DFT results

BaYMn4P4 (space group P4/mmm), at 3 GPa by HSE12s (remark: doubtful) → elastic constant C44 15.74 GPa, ν_H 0.297, longitudinal sound speed in the polycrystalline material 4.742 km/s, polycrystalline shear wave velocity 2.548 km/s, elastic Debye temperature θ_D 313.9 K